When Sc4Ta2Ga3C3 (space group No. 15) is calculated with r²SCAN, the N(E_F) is 0.35 per eV per atom.
When BaSrBiF2 (space group No. 107) is calculated with r2SCAN+rVV10, the mean atoms-in-molecules (AIM) basin volume for Ba is 26.1 Å3, the mean atoms-in-molecules (AIM) basin volume for Sr is 18.7 Å3, the mean atoms-in-molecules (AIM) basin volume for Bi is 52.6 Å3 and the mean atoms-in-molecules (AIM) basin volume for F is 14.9 Å3.